Calculated properties

r2SCAN+rVV10 run on Cu_2 cluster on the clean RuO2(110) surface, minimum-energy configuration found, non-reacted with the surface (remark: this method missed its lab check; the slab's magnetism may be an artefact) finished: E_b/n relative to isolated adatoms (positive = attractive) = 0.59 eV, energy required to detach a single atom from the cluster onto the bare surface as an isolated adatom = 1.17 eV
PBEsol run on 4-atom Pd cluster on α-cristobalite SiO2(101) at 4.9 F nm⁻², minimum-energy configuration found, non-reacted with the surface (remark: the same calculation in r2SCAN+rVV10 missed its lab check; an atom lies within the surface) finished: E_b/n relative to isolated adatoms (positive = attractive) = 1.15 eV, energy required to detach a single atom from the cluster onto the bare surface as an isolated adatom = 2.36 eV
PBEsol run on 2-atom Re cluster on the bare, p(2×2)-reconstructed Ge(100) surface with buckled dimers, lowest-energy structure found, surface reactions included (remark: the same calculation in r2SCAN+rVV10 missed its lab check; an atom lies within the surface; the lowest form lies wholly beneath the top layer; it reacts with the surface, and a lower structure may well be missing) finished: E_b/n relative to isolated adatoms (positive = attractive) = -0.23 eV, ΔE per atom relative to bulk metal = 1.52 eV, E_b = (E_slab + n E_atom − E_cluster/slab)/n = 7.27 eV
PBEsol run on Mn ad-cluster of 5 atoms on Ag(111), minimum-energy configuration found, non-reacted with the surface (remark: the same calculation in r2SCAN+rVV10 missed its lab check) finished: E_b/n relative to isolated adatoms (positive = attractive) = 0.56 eV, energy required to detach a single atom from the cluster onto the bare surface as an isolated adatom = 0.87 eV, E_b = (E_slab + n E_atom − E_cluster/slab)/n = 2.86 eV, energy to split into supported clusters of 3 and 2 atoms = 1.44 eV
rev-vdW-DF2 run on Ru_n (n = 5) on bare rutile-phase TiO2(110), minimum-energy configuration found, non-reacted with the surface (remark: the same calculation in r2SCAN+rVV10 missed its lab check; the intact adatom is only metastable; depends on the slab's thickness) finished: E_b/n relative to isolated adatoms (positive = attractive) = 1.67 eV, energy required to detach a single atom from the cluster onto the bare surface as an isolated adatom = 2.55 eV
PBEsol run on Mg ad-cluster of 5 atoms on Ir(111), minimum-energy configuration found, non-reacted with the surface (remark: the same calculation in r2SCAN+rVV10 missed its lab check) finished: E_b/n relative to isolated adatoms (positive = attractive) = -0.15 eV, energy required to detach a single atom from the cluster onto the bare surface as an isolated adatom = -0.18 eV, ΔE per atom relative to bulk metal = -0.95 eV, E_b = (E_slab + n E_atom − E_cluster/slab)/n = 2.67 eV, energy to split into supported clusters of 3 and 2 atoms = -0.24 eV
RPBE run on In_6 on clean distorted-cubic TaN(100), minimum-energy configuration found, non-reacted with the surface (remark: the same calculation in r2SCAN+rVV10 missed its lab check; a soft, vacancy-free slab, unlike the real crystal) finished: E_b/n relative to isolated adatoms (positive = attractive) = 0.28 eV, energy required to detach a single atom from the cluster onto the bare surface as an isolated adatom = 0.47 eV, E_b = (E_slab + n E_atom − E_cluster/slab)/n = 1.92 eV, energy to split into supported clusters of 4 and 2 atoms = 0.37 eV, energy to split into supported clusters of 3 and 3 atoms = 0.38 eV
rev-vdW-DF2 run on Au_5 on hydroxylated monoclinic HfO2(-111) (2.3 terminal, 2.3 bridging OH per nm²), minimum-energy configuration found, non-reacted with the surface (remark: the same calculation in r2SCAN+rVV10 missed its lab check) finished: E_b/n relative to isolated adatoms (positive = attractive) = 1.27 eV, energy required to detach a single atom from the cluster onto the bare surface as an isolated adatom = 0.86 eV, ΔE per atom relative to bulk metal = 1.13 eV, E_b = (E_slab + n E_atom − E_cluster/slab)/n = 2.24 eV, energy to split into supported clusters of 3 and 2 atoms = 0.80 eV
RPBE run on Mg_3 on Mo(110)-(2×1)-O (0.5 ML, threefold hollow sites), lowest-energy structure found, surface reactions included (remark: the same calculation in r2SCAN+rVV10 missed its lab check; it reacts with the surface, and a lower structure may well be missing) finished: E_b/n relative to isolated adatoms (positive = attractive) = 0.29 eV, ΔE per atom relative to bulk metal = -0.36 eV, E_b = (E_slab + n E_atom − E_cluster/slab)/n = 1.69 eV
RPBE run on Mg ad-cluster of 4 atoms on Co(0001), minimum-energy configuration found, non-reacted with the surface (remark: the same calculation in r2SCAN+rVV10 missed its lab check; a larger cell may hold a lower, longer shape) finished: E_b/n relative to isolated adatoms (positive = attractive) = 0.04 eV, ΔE per atom relative to bulk metal = -0.28 eV, E_b = (E_slab + n E_atom − E_cluster/slab)/n = 1.61 eV, energy to split into supported clusters of 2 and 2 atoms = 0.13 eV
PBEsol run on Sb_5 on W(110)-(2×1)-O (0.5 ML, threefold hollow sites), minimum-energy configuration found, non-reacted with the surface (remark: the same calculation in r2SCAN+rVV10 missed its lab check; the flat form isn't level) finished: E_b/n relative to isolated adatoms (positive = attractive) = -0.30 eV, E_b = (E_slab + n E_atom − E_cluster/slab)/n = 3.40 eV, energy to split into supported clusters of 3 and 2 atoms = -1.35 eV
HSE06+D3(BJ)//r2SCAN+rVV10 run on cluster of 2 Ru atoms on Si(111) terminated by a single H on each top Si atom, lowest-energy structure found, surface reactions included (remark: the same calculation in r2SCAN+rVV10 missed its lab check; an atom lies within the surface; the lowest form lies wholly beneath the top layer; it reacts with the surface, and a lower structure may well be missing) finished: E_b/n relative to isolated adatoms (positive = attractive) = 0.23 eV, E_b = (E_slab + n E_atom − E_cluster/slab)/n = 4.76 eV